Simulation summary

(100) TiO2/SnO2 SL (anatase), 3 and 1 cation planes in turn, stress-free, space group Pmma
functional: r²SCAN+rVV10
remark: not checked against measurements
effective co-ordination number of tin: 5.9
greatest distance of any Sn atom from its ideal site: 0.07 Å
greatest distance of any O atom from its ideal site: 0.12 Å

baddeleyite (zirconia), Ti_Zr-Ge_Zr associate, charge +1, spin 1/2, about C1 symmetry, nucleus: Zr with 7 O at 2.02 to 2.32 Å, 2.23 Å from the atom with the most spin
functional: r²SCAN on HSE06 geometries
remark: a lower, rearranged state exists; the isotropic part lacks core polarization; in a test radical the isotropic part was over 25% off the all-electron value
b(⁹¹Zr) (axial hf coupling, A∥ = a + 2b): -0.77 MHz

Ir(111) (clean surface), C atom (in C7H9; bonded to 3 C, and to Ir of the surface) of the adsorbed product of the step Ru(EtCp)2 → Ru(EtCp)* + EtCp*, 0.98 nm⁻² coverage
functional: RPBE ΔSCF on r²SCAN+rVV10 geometries
remark: its lab check passed, but had no case like this; the product may have lower forms
C 1s core-level binding energy relative to E_F (calibrated against one experimental peak): 284.37 eV

amorphous oxide of In and Zn in the atomic ratio 1:2, 13 non-hydroxyl O atoms (those within 4 Å of the defect) at interstitial H (charge -1; as a hydroxyl; nearest metals Zn at 2.3 Å, Zn at 2.5 Å, In at 2.6 Å, In at 2.6 Å and In at 2.8 Å)
functional: r2SCAN
remark: not checked against measurements; a learned potential made the glass; it may ionize in a larger cell; metals trap two of the electrons, and in HSE06 such forms are almost never as stable as charge +1; includes a lasting rearrangement of the glass; without the cell's charged background, about 0.2 eV higher per unit of positive charge
average initial-state O 1s BE shift vs. the same atoms in the defect-free cell: 0.13 eV

Cs adatom on free-standing h-BN monolayer containing a four-atom nanopore (one N and its three nearest neighbours) with one H attached to each of its 6 rim atoms, at the site where it adsorbs
functional: r²SCAN+rVV10
remark: this method missed its lab check
perpendicular distance from the mid-plane of the sheet: 3.32 Å

fivefold-coordinated site on ScF3(100), reaction Sc(PEt3)* + PEt3(g) → Sc(PEt3)2* at a top Sc atom (originally bonded to 5 F), lateral cell area of 1.62 nm²
functional: ωB97M-V//r²SCAN+rVV10
remark: not checked against measurements; a state may be metastable; includes a rearrangement of the surface
energy change on ligand uptake: 0.43 eV

copper (Cu) [Fm-3m], substitutional Zr-S pair (both on Cu sites), 108 sites, pair separation 2.56 Å, site-to-site distance 2.53 Å, zero shared host neighbours
functional: RPBE on rescaled r²SCAN geometries
remark: the same calculation in r2SCAN missed its lab check on indium's pairs in Cu and Ag
binding energy of the complex (positive if association is favoured): 0.470 eV

cyclo[CH(SiI3)CHCHCHCH]* → cyclo[CH(SiI2)CHCHCHCH]* + I* on the Si-terminated ZrSi2(021) surface (axes c < a < b)
functional: r²SCAN+rVV10//rev-vdW-DF2
remark: the same calculation in rev-vdW-DF2 missed its lab check
activation energy from the adsorbed reactant: 0.66 eV
transition-state energy relative to the gas-phase reactant: -1.21 eV

dicobalt hexacarbonyl tert-butylacetylene adsorbed on hydroxylated β-Ga2O3(010), with 5.8 terminal OH and 5.8 bridging OH per nm², coverage 0.73 per nm², intact
functional: r²SCAN+rVV10
surface distortion energy: 0.08 eV
adsorbate strain energy (distortion/interaction analysis): 0.04 eV
adsorbate-slab interaction energy, excluding deformation energies: -1.12 eV
nonlocal dispersion component of E_ads: -0.66 eV

aqueous-phase scission of the gallium–phosphorus bond in Ga(OH)2(H2O)-PH2 (a molecular model for GaP) by H3PO4, 1 more explicit water molecule(s), etchant 1 M, mechanism in which the metal first takes up the new group
functional: PBE0-D3(BJ)/SMD//B3LYP-D4
remark: this method missed its lab check; the change with temperature is unreliable; the metal has fewer neighbors than in many solids, so may react far more easily than its film; the metal may hold too few waters; ωB97M-V's barriers on metals are below measured ones
log10(k_Eyring/s⁻¹) per bond at 80 °C with 1 mol/L etchant: 5.4
log10(k_Eyring/s⁻¹) per bond at 160 °C with 1 mol/L etchant: 6.9

zinc-blende SiGe, V_Si-P_Ge associate, atomically ordered alloy, net magnetization 1 μB/cell (q = 0), 2 μB/cell (q = -1)
functional: DD-r²SCAN
remark: the spin is unsure
mass-weighted lattice relaxation ΔQ between the 0 and -1 charge states: 3.64 amu^½ Å
largest atomic displacement between the 0 and -1 charge states: 0.23 Å

BN, recoiling B atom, hexagonal BN structure, bonded to 3 N, 192-atom cell at 0 K, at r2SCAN+rVV10's lattice, kicked along [0.82 0.18 -1 0.92], 69° from pointing at a bonded neighbour, on a line that passes 0.7 Å from the B atom 4.3 Å ahead
functional: r²SCAN molecular dynamics
max. PKA displacement (E_PKA = 11.9 eV): 1.49 Å
max. PKA displacement (E_PKA = 14.3 eV): 1.74 Å
max. PKA displacement (E_PKA = 17.2 eV): 2.09 Å
max. PKA displacement (E_PKA = 18.8 eV): 2.31 Å
max. PKA displacement (E_PKA = 20.6 eV): 2.60 Å
max. PKA displacement (E_PKA = 22.6 eV): 2.92 Å

a-In–Ga–Zn–O with cation ratio In:Ga:Zn = 2:1:2, metal with a share of the trapped electrons at interstitial H (charge -1; with two electrons trapped on metals)
functional: HSE06 ΔSCF on r²SCAN geometries
remark: not checked against measurements; a learned potential made the glass; without the cell's charged background, about 0.2 eV higher per unit of positive charge; most sites may ionize in a larger cell; most sites include a lasting rearrangement of the glass; most sites are probably less stable than at charge +1
Zn 2p binding energy minus its mean value in the defect-free film (averaged over 13 Zn sites): -0.22 eV
minimum Zn 2p core-level binding-energy shift over 13 Zn sites (relative to the Zn mean in the defect-free film): -0.88 eV
ΔBE(Zn 2p) relative to the Zn mean in the defect-free film (max of 13 Zn sites): 0.26 eV

diamond-cubic germanium [Fd-3m], Nb_Ge center, Δμ_i = 0 for all elements, relative to the elemental phases
functional: HSE06
remark: an unsure finite-size correction; a hybrid suits this metal reservoir poorly; not checked against measurements
defect formation energy E^f for a mid-gap Fermi level: 2.60 eV
lowest-formation-energy charge state at midgap: -1 e
defect formation energy of the 0 charge state for E_F at the valence band edge: 2.81 eV
defect formation energy of the -1 charge state for E_F at the valence band edge: 2.98 eV

N2 on Ru(0001) with 4.9 preadsorbed C2H5 per nm², simulation cell of 1.02 nm² in the surface plane
functional: rev-vdW-DF2
remark: the layer has a lower arrangement that the search missed; the search may have missed a lower arrangement of the layer
smallest bond length between N of the adsorbate and Ru of the surface: 1.93 Å
N–N bond distance in the adsorbate: 1.13 Å

nickel (Ni) [Fm-3m], (223) surface, miscut from (111), without reconstruction
functional: RPBE on rescaled PBEsol geometries
remark: not checked against measurements
WF: 4.65 eV
expt.: Ni (fcc, Fm-3m): work function 5.15 eV

amorphous Ga-Zn oxide (Ga:Zn = 2:1), Ga atom (bonded to 4 O; 3.37 Å from the defect) at interstitial H (charge -1; as H on metal; nearest metals Zn at 1.7 Å, Ga at 1.7 Å, Ga at 2.8 Å, Ga at 3.0 Å and Ga at 3.4 Å)
functional: r2SCAN
remark: not checked against measurements; a learned potential made the glass; usually not the lowest form at this charge; without the cell's charged background, about 0.2 eV higher per unit of positive charge; with the core hole its sign may differ
initial-state ΔBE(Ga 1s) vs. the Ga mean in the defect-free film: -0.16 eV
initial-state chemical shift of the Ga 1s XPS binding energy from the same atom's defect-free value: -0.07 eV

interstitial H in amorphous In-Ga-Zn oxide (In:Ga:Zn = 3:1:2), 168-atom sample no. 7, Fermi level at the conduction band minimum, against ½H2
functional: DD-PBE0
remark: a learned potential made the glass; the activation energy is too high, to judge by measurements
sum of the lowest formation energy and the long-range migration barrier, charge +1: 0.38 eV

rhombohedral BaTiO3 [R3m], Pd on Ti's site
functional: HSE06
remark: less sure for a partly filled d or f shell; the host's gap is unsure
charge-state transition level (0/2-) referenced to the VBM: 1.86 eV
charge-state transition level (0/2-) under the CBM: 2.29 eV

tungsten (W) [Im-3m], (12 5 5) facet, miscut from (211), without reconstruction
functional: LDA on rescaled PBEsol geometries
remark: not checked against measurements
surface energy γ: 4.01 J/m^2

titanium nitride (TiN) [Fm-3m], ordered alloy with Hf substituting for 1 of 8 Ti atoms, neutral Ti7HfN8 cell of symmetry Fm-3m, in tension along [100], other stresses relaxed
functional: r2SCAN
true tensile stress σ at ε = 1%: 5.18 GPa
true tensile stress σ at ε = 2.5%: 11.9 GPa
true tensile stress σ at ε = 5%: 21.0 GPa
true tensile stress σ at ε = 7.5%: 27.4 GPa
true tensile stress σ at ε = 10%: 31.4 GPa
true tensile stress σ at ε = 12.5%: 33.0 GPa

a-In–Ga–Zn–O with cation ratio In:Ga:Zn = 3:1:1, O atom (bonded to 3 In and 1 Ga; to 2 In and 1 Ga without the defect; 3.15 Å from the defect) at interstitial H (charge -1; as a hydroxyl; nearest metals Zn at 2.3 Å, In at 2.4 Å, In at 2.5 Å, In at 3.0 Å and In at 3.2 Å)
functional: HSE06 on r²SCAN geometries
remark: such values missed their lab check; a learned potential made the glass; it may ionize in a larger cell; metals trap two of the electrons, and in HSE06 such forms are almost never as stable as charge +1
¹⁷O quadrupolar coupling constant C_Q: 2.81 MHz

β-Si3N4(0001) with 6.0 NH2 and 6.0 NH per nm², reaction N-H* + SiMe4 → N-SiMe3* + CH4 (first ligand exchange), 1.50 nm² cell
functional: transition-state theory on HSE06-D3(BJ)//r²SCAN+rVV10
remark: r2SCAN+rVV10 missed its lab check on barriers
log10 k for the surface reaction of the adsorbed reactant (k in s⁻¹, 100 °C): -17.8
log10 k for the surface reaction of the adsorbed reactant (k in s⁻¹, 200 °C): -11.4
log10 k for the surface reaction of the adsorbed reactant (k in s⁻¹, 300 °C): -7.3
log10 k for the surface reaction of the adsorbed reactant (k in s⁻¹, 400 °C): -4.4

A-lanthanum oxide, V_O-Al_La associate, charge +1, spin 1/2, on the O site with 6 La at a mean 2.73 Å, about Cs symmetry, nucleus: La with 6 O at 2.32 to 2.70 Å, 4.15 Å from the atom with the most spin, mean of 2 alike
functional: DD-PBE0 on HSE06 geometries
spin density integrated over the atom's Voronoi cell: 0.104 electrons

Br:CdS in the wurtzite (P6₃mc) phase at [Br] = 1.2×10²¹ cm⁻³ (6.25% of the S sites), periodic impurity array (q = 0), undoped r2SCAN+rVV10 latt. params., w/o SOC
functional: HSE06 on r²SCAN geometries
remark: this method missed its lab check
theoretical Δ(E_C − E_V) on doping for the host-like band edges: -0.176 eV

isolated slab with 6 metal-atom layers built from bulk antipolar Pbca ZrO2 in the (001) orientation, a × b × c = 10.1 × 5.3 × 5.1 Å for indexing, unterminated, 1 Ge_Zr in a 53 Å² surface cell, dopants in the sub-surface cation layer
functional: r²SCAN+rVV10
remark: this method missed its lab check
segregation energy per Ge atom from the film center, negative if favored: -0.664 eV per Ge

InAl3As4 [P-43m], W on Al's site, an ordered alloy
functional: DD-RSH-CAM
remark: spin-orbit coupling matters here, and is left out; less sure for a partly filled d or f shell
charge-state transition level (1+/0) referenced to the VBM: 1.16 eV
charge-state transition level (1+/0) under the CBM: 1.09 eV
charge-state transition level (0/1-) referenced to the VBM: 1.81 eV
charge-state transition level (0/1-) under the CBM: 0.44 eV

interstitially incorporated Mn in amorphous HfSiO4, mean of per-cell minimum-energy sites
functional: HSE06 on r²SCAN geometries
remark: not checked against measurements; a learned potential made the glass; charge or spin leaves the guest in some cells; this method may prefer other sites; inside a band
charge-state transition level (4+/3+) referenced to the VBM: -0.06 eV

O2 on hydroxylated α-Al2O3(0001) (5.1 terminal OH, 5.1 bridging OH per nm²), adsorbed as the whole molecule, 0.73 per square nanometre
functional: r²SCAN+rVV10
remark: not checked against measurements
adsorption energy (negative if bound): -0.12 eV

CuI [F-43m], in tension along [100], other stresses relaxed
functional: r2SCAN
lateral strain ε_lat normal to the plane containing the load axis and [010] at 1% longitudinal tensile strain: -0.4 %
lateral strain ε_lat normal to the plane containing the load axis and [010] at 2.5% longitudinal tensile strain: -1.0 %
lateral strain ε_lat normal to the plane containing the load axis and [010] at 5% longitudinal tensile strain: -1.9 %
lateral strain ε_lat normal to the plane containing the load axis and [010] at 7.5% longitudinal tensile strain: -2.8 %
lateral strain ε_lat normal to the plane containing the load axis and [010] at 10% longitudinal tensile strain: -3.6 %
lateral strain ε_lat normal to the plane containing the load axis and [010] at 12.5% longitudinal tensile strain: -4.4 %

Si–C bond cleavage by HF in the low-k organosilicate cluster model Si(CH3)(OH)2-CH3 in aqueous solution, dissociative alternative pathway (not the lowest found), 3 added explicit waters, etchant concentration 1 M
functional: ωB97M-V/C-PCM//B3LYP-D4
remark: this method missed its lab check; rough, as a constrained structure stands in for a saddle
overall free-energy barrier ΔG‡ (25 °C, largest climb from the reactants or any earlier minimum): 170.0 kJ/mol

a-In–Ga–Zn–O with cation ratio In:Ga:Zn = 1:1:2, O atom (bonded to 1 Ga and 2 Zn; 2.92 Å from the defect) at an O vacancy (charge +2; the missing O was bonded to 1 Ga and 2 Zn; nearest metals Zn at 2.4 Å, Zn at 2.5 Å, Ga at 3.0 Å, Zn at 3.1 Å and Ga at 3.3 Å)
functional: r2SCAN
remark: such values missed their lab check; a learned potential made the glass
¹⁷O quadrupolar coupling constant C_Q: 5.26 MHz
electric-field-gradient (EFG) asymmetry η: 0.38